Simulation summary

Calculations on Ti3PdO (space group #140) with r2SCAN meta-GGA yield a mean atoms-in-molecules (AIM) basin volume for Ti of 11.0 Å3, a mean atoms-in-molecules (AIM) basin volume for Pd of 25.8 Å3 and a mean atoms-in-molecules (AIM) basin volume for O of 9.7 Å3.